r2SCAN on r2SCAN+rVV10 geometries predicts that a C atom (in C6H19GaHfN3O2; bonded to 3 H and N; one of 6 alike) of the adsorbed product of the step Ga-O-H* + Hf(NMe2)4 → Ga-O-Hf(NMe2)3* + HNMe2 (earlier: GaMe3 binds at O-H and loses Me as CH4, then H2O replaces the grafted group's Me with OH, releasing CH4 (twice)) on OH-terminated α-cristobalite SiO₂(101) bearing 4.9 single Si–OH groups per square nanometer (0.61 nm⁻² coverage) (remark: the product may have lower forms) has an atoms-in-molecules (AIM) charge on C in the ground state of 0.39 e, an atoms-in-molecules (AIM) charge on C with the core vacancy present and its charge counted of -0.74 e, a Bader electrons gained by the adsorbate upon core-hole creation (overestimates the charge transfer) of 0.07 and a range of initial-state C 1s core-level shifts among like atoms (max − min) of 0.42 eV.
r2SCAN on r2SCAN+rVV10 geometries predicts that a C atom (bonded to 3 C) of intact adsorbed benzaldehyde on Mo(110), with half a layer of O in threefold hollows (2×1) (coverage 0.89 per nm²) has an atoms-in-molecules (AIM) charge on C in the ground state of -0.07 e, an atoms-in-molecules (AIM) charge on C with the core vacancy present and its charge counted of -1.24 e and a Bader electrons gained by the adsorbate upon core-hole creation (overestimates the charge transfer) of 0.59.
r2SCAN on r2SCAN+rVV10 geometries gives a C atom (bonded to 3 H and N; C-N 1.41 Å; one of 2 alike) of intact adsorbed SiMe2(NMe2)2 on Ru(0001), with a quarter layer of O in hcp hollows (2×2) (coverage 0.99 per nm²) an atoms-in-molecules (AIM) charge on C in the ground state of 0.41 e, an atoms-in-molecules (AIM) charge on C with the core vacancy present and its charge counted of -0.73 e and a Bader electrons gained by the adsorbate upon core-hole creation (overestimates the charge transfer) of 0.48.